mBEEF run on Sn2HfGeO8(010) surface [Immm, #71], 10.0 Å thin film (remark: doubtful: it includes the strain energy of another functional's geometry) finished: surface energy = 1.10 J/m2
r2SCAN+rVV10 run on CuNiMg2(110) surface [Fm-3m, #225], 6.5 Å thin film (remark: doubtful: it includes the strain energy of another functional's geometry) finished: surface energy = 1.39 J/m2
HSE06 hybrid DFT run on FeMnCaSi2(100) surface [I-4m2, #119], 3.8 Å thin film (remark: doubtful: it includes the strain energy of another functional's geometry) finished: surface energy = 1.23 J/m2
PET-OMat-S (machine-learned potential) run on AgNiMg2(110) surface [Fm-3m, #225], 11.1 Å thin film finished: surface energy = 0.97 J/m2
HSE06 hybrid DFT run on B2 RuV(110) surface [Pm-3m, #221], 6.3 Å thin film (remark: doubtful: it includes the strain energy of another functional's geometry) finished: surface energy = 2.41 J/m2
PET-OMAD-S (machine-learned potential) run on AuCaSb(10-10) surface [P63mc, #186], 16.1 Å thin film finished: surface energy = 0.91 J/m2
r2SCAN meta-GGA run on W7Ag [Cmmm], (010) surface, 6.6 Å film finished: surface energy = 3.13 J/m2
MACE-MPA-0 (machine-learned potential) run on CaSr2BaSb2O(100) surface [I4mm, #107], 4.9 Å thin film finished: surface energy = 0.46 J/m2